{"formula": "Co substituting for Al at the Σ3 (111)[1-10] symmetric tilt grain boundary in CsCl-type RuAl", "case": "one solute atom per 0.62 nm²", "xc": "DFT (PBEsol)", "remark": "not checked against measurements; the fracture surfaces are metastable", "change in Griffith work of interfacial separation per solute atom (Rice-Wang, negative if embrittling), solute at the energetically preferred site on either fracture surface [eV]": -0.37}
{"formula": "aluminum nitride", "case": "pair made of an Y-on-Al substitution and a vacant Al site, charge 0, spin 3/2, about Cs symmetry, nucleus: N with 2 Al at 1.82 Å and 1 Y at 2.16 Å, 3.29 Å from the atom with the most spin", "xc": "PBEsol on HSE06 geometries", "a_iso(¹⁴N) [MHz]": 6.11, "¹⁴N dipolar HFCC A_dip (A∥ = A_iso + 2A_dip) [MHz]": 9.39, "¹⁴N nuclear quadrupole coupling constant [MHz]": 5.16, "spin density integrated over the atom's Voronoi cell [electrons]": 0.646}
{"formula": "Ba,W-codoped polar orthorhombic ZrO2 (Pca2₁) with 3.12% Ba and 3.12% W on the cation sites", "case": "relaxed lattice parameters and positions (zero stress), one Zr30BaWO64 SQS, no configurational averaging", "xc": "r²SCAN+rVV10", "ECN of O": 3.3, "average bond length of O [Å]": 2.135}
{"formula": "baddeleyite-type hafnium oxide", "case": "pair made of an In-on-Hf substitution and a Nb-on-Hf substitution, μ_tot(q = 0) = 0 μB, μ_tot(q = -1) = 1 μB", "xc": "hybrid DFT (HSE06)", "remark": "such barriers missed their lab check, and real ones can be far lower", "classical electron-capture energy barrier from the crossing of the configuration-coordinate curves, initial charge 0 [eV]": 0.17, "Eb (Marcus), electron capture, q = 0 [eV]": 0.17}